DFT results

At the PBEsol level, ordered Mg$_{2}$Sn$_{0.5}$Ge$_{0.5}$O$_{4}$ (space group Cm) (remark: doubtful) shows a directionally averaged hole effective mass (harmonic mean) of 2.008 m₀.

At the PET-OMat-S (machine-learned potential) level, a CrB-type NbB(100) slab (6.6 Å thick film) shows a γ$_{surf}$ of 3.5 J/m2.